First-principles data

Compound, System, Functional, Remark, Length of the shortest zinc–oxygen bond [angstrom], Longest Zn–O bond [angstrom]
amorphous InGaZnO4 surface with OH at an areal density of 6.9 nm⁻², "surface Zn atom (bonded to 5 O; 1.3 Å below the adsorbate-free surface's top heavy atom) beside the adsorbed product of the step O-H* + O-GaMe2* → (O)2GaMe* + CH4 (earlier: GaMe3 binds at O-H and loses Me as CH4), coverage 0.86 per nm²", r2SCAN+rVV10, "one small patch, and a learned potential made the glass; the surface is metastable, as it has a lower form; the product may have lower forms", 1.93, 2.25